monoclinic ZrO2 (space group P21/c), Cl on O's site next to N on O's site, charge +3, spin 1/2, on the O site with 3 Zr at a mean 2.09 Å and the O site with 3 Zr at a mean 2.09 Å, about C1 symmetry, nucleus: Zr with 7 O at 2.03 to 2.28 Å, 3.1 Å from the atom with the most spin; hybrid DFT (HSE06) (remark: the isotropic part lacks core polarization); anisotropic component (A∥ − A$_{iso}$)/2 of the ⁹¹Zr hyperfine tensor: -3.00 MHz